Simulation summary

At the PET-OMAD-S (machine-learned potential) level, B2 MgAg (biaxially strained by +1.5% in the (001) plane) (remark: without LO-TO splitting) shows a top optical phonon of 208 cm-1. At the GGA-PBE level, PbCuPF (space group P4/mmm) (remark: without LO-TO splitting) shows a top optical phonon of 328 cm-1.